Calculated properties

We ran DD-RSH-CAM on neutral Te_Se (next to 6 Pb) in Pb3SnSe2Te2 [R3m] (32-atom cell) and found that its calculated largest spacing between adjacent energy levels near the Fermi level is 0.455 eV and its calculated gap between the highest occupied and lowest unoccupied levels is 0.455 eV.
We ran PBEsol on Hf3ZnO [Cmcm] and found that its calculated band gap E_g is 0.00 eV.
When the (010) surface of RuB [Immm] (9.8 Å film) is calculated with r2SCAN, the DOS within ~0.2 eV of E_F is 0.460 states/eV per atom.
We ran PET-MAD-S 1.6 (machine-learned potential) on PbCd3Se4 [Cm] and found that its modulus of rigidity (Hill average) is 10.86 GPa, its E_VRH is 29.12 GPa, its maximum zone-centre vibrational frequency of the computational cell is 192.6 1/cm, its ν_H is 0.341, its longitudinal acoustic velocity (polycrystalline average) is 2.721 km/s and its polycrystalline transverse sound velocity is 1.336 km/s.
When a neutral Si vacancy (7-fold site) in Y3GaSi3 [Imm2] (35-atom cell) is calculated with PBEsol, the DOS within ~0.4 eV of E_F is 0.554 states/eV per atom.
We ran LDA on neutral V_Sc (4-fold site) in Sc2InN [Cmcm] (32-atom cell) and found that its DOS within ~0.4 eV of E_F is 0.522 states/eV per atom.
We ran HISS on a neutral Mn-on-Ca antisite in a sheet of Ca2MnI6 (36-atom cell) and found that its calculated largest spacing between adjacent energy levels near the Fermi level is 4.740 eV, its calculated gap between the highest occupied and lowest unoccupied levels is 4.740 eV, its total magnetic moment per cell is 25 Bohr magnetons and its maximum local spin moment is 4.771 Bohr magnetons.
We ran PBEsol on the (110) surface of Fe4Ge [I4/m] (4.4 Å film) and found that its average nearest-neighbour interatomic distance is 2.377 Å, its slab thickness d between the centres of the outermost atoms is 3.469 Å and its minimum atomic pair distance r_min is 2.359 Å.